Computed values

- Tl5I6 in No. 12: r²SCAN+rVV10 mean Bader charge (Tl) 0.60 e, mean Bader charge (I) -0.50 e
- PuRhPdAu in Pmmm: r²SCAN mean Bader charge (Pu) 1.41 e, mean Bader charge (Rh) -0.46 e, mean Bader charge (Pd) -0.37 e, mean Bader charge (Au) -0.58 e
- RbTlSiTe2S in No. 12: r²SCAN+rVV10 mean Bader charge (Rb) 0.81 e, mean Bader charge (Tl) 0.45 e, mean Bader charge (Si) 1.70 e, mean Bader charge (Te) -0.77 e, mean Bader charge (S) -1.41 e
- Y2Ir2Sn in No. 71: r²SCAN mean Bader charge (Y) 1.72 e, mean Bader charge (Ir) -1.65 e, mean Bader charge (Sn) -0.15 e